Computed values

## ordered W0.5Mo0.5SeTe in P-6m2
optB88-vdW results
directional harmonic mean hole mass ⟨1/mh*⟩⁻¹: 1.079 mₑ
GH: 27.88 GPa
Hill-averaged Young's modulus: 68.51 GPa
elastic tensor component C11: 145.1 GPa
elastic tensor component C12: 36.05 GPa

## fluorite ZrO2
GGA-PBE results
directional harmonic mean hole mass ⟨1/mh*⟩⁻¹: 0.708 mₑ
GH: 116.3 GPa
Hill-averaged Young's modulus: 300.2 GPa
elastic tensor component C11: 529.9 GPa
elastic tensor component C12: 92.82 GPa
experiment: Young's modulus = 200 GPa (cubic, ceramic, 293 K), C11 = 410 GPa (cubic, single crystal), C12 = 110 GPa (cubic, single crystal, Y2O3-stabilised, 4-20 wt% Y2O3); ZrO2 (monoclinic, P21/c): shear modulus = 96 GPa (polycrystal, 298 K)

## HfSi4C5 in P3m1
optB88-vdW results
remark: doubtful
directional harmonic mean hole mass ⟨1/mh*⟩⁻¹: 0.809 mₑ

## ordered W0.5Mo0.5S1.5Se0.5 in R3m, -1.5% isotropic strain within the (0001) plane
rev-vdW-DF2 results
directional harmonic mean hole mass ⟨1/mh*⟩⁻¹: 0.906 mₑ
strain-induced change in total energy: 7.301 meV atom⁻¹
avg. in-plane stress (+ = tension): -4.163 GPa

## BaPbTi2O6 in P4/mmm
LDA results
remark: doubtful
directional harmonic mean hole mass ⟨1/mh*⟩⁻¹: 1.046 mₑ

## K2PdC2 in P-3m1
GGA-PBEsol results
remark: doubtful
directional harmonic mean hole mass ⟨1/mh*⟩⁻¹: 0.732 mₑ

## ordered Ge2.5Si0.5N4 in F-43m
GLLB-SC results
remark: doubtful
directional harmonic mean hole mass ⟨1/mh*⟩⁻¹: 0.807 mₑ

## LuTaO4 in Cmmm
GGA-PBE results
directional harmonic mean hole mass ⟨1/mh*⟩⁻¹: 2.248 mₑ
GH: 88.96 GPa
Hill-averaged Young's modulus: 230.0 GPa

## LiAlO2 in P4mm
rev-vdW-DF2 results
remark: doubtful
directional harmonic mean hole mass ⟨1/mh*⟩⁻¹: 1.087 mₑ

## SnWO5 in I4mm, P = 6 GPa
GGA-PBE results
remark: doubtful
directional harmonic mean hole mass ⟨1/mh*⟩⁻¹: 1.532 mₑ

## β-LiGaO2, uniaxially strained by -0.5% along [010]
GGA-PBEsol results
directional harmonic mean hole mass ⟨1/mh*⟩⁻¹: 1.066 mₑ
strain-induced change in total energy: 0.125 meV atom⁻¹
applied uniaxial stress (σ > 0 for tension): -0.518 GPa

## ordered Ge0.4Si0.6 in R3m, +2% isotropic strain within the (0001) plane
LDA results
directional harmonic mean hole mass ⟨1/mh*⟩⁻¹: 0.146 mₑ

## YIn2GaO6 in R3
GGA-PBEsol results
directional harmonic mean hole mass ⟨1/mh*⟩⁻¹: 1.820 mₑ

## ordered Mg0.25Cd0.75SnO2 in P3m1
GGA-PBEsol results
directional harmonic mean hole mass ⟨1/mh*⟩⁻¹: 0.922 mₑ

## chalcopyrite-type NaPN2, -0.8% isotropic strain within the (001) plane
GGA-PBEsol results
remark: doubtful
directional harmonic mean hole mass ⟨1/mh*⟩⁻¹: 1.545 mₑ

## Pb3ZrTi2O9 in Cmmm
PBE+U results
remark: doubtful
directional harmonic mean hole mass ⟨1/mh*⟩⁻¹: 0.468 mₑ

## MgSnO2 in P4mm, P = 4 GPa
PBE+D3(BJ) results
directional harmonic mean hole mass ⟨1/mh*⟩⁻¹: 0.628 mₑ

## ScGaAl2S6 in R3
GGA-PBEsol results
directional harmonic mean hole mass ⟨1/mh*⟩⁻¹: 0.922 mₑ

## ZrPtS2Se2 in P2/m
LDA results
remark: doubtful: the gap is so narrow that the bands may be inverted
directional harmonic mean hole mass ⟨1/mh*⟩⁻¹: 0.464 mₑ

## TaIrO4 in P2_1/c
RPBE results
remark: doubtful: the gap is so narrow that the bands may be inverted
directional harmonic mean hole mass ⟨1/mh*⟩⁻¹: 0.982 mₑ

## ZnSiO3 in Ibam, uniaxially strained by +1.5% along [100]
LDA results
directional harmonic mean hole mass ⟨1/mh*⟩⁻¹: 1.627 mₑ

## ordered Ga0.75Al0.25N in Amm2
LDA results
directional harmonic mean hole mass ⟨1/mh*⟩⁻¹: 0.444 mₑ

## ordered Y3Al0.5Ga0.5N4 in C2/m
GGA-PBE results
directional harmonic mean hole mass ⟨1/mh*⟩⁻¹: 0.457 mₑ

## Sc3InAl2N6 in C2
r²SCAN+rVV10 results
directional harmonic mean hole mass ⟨1/mh*⟩⁻¹: 0.518 mₑ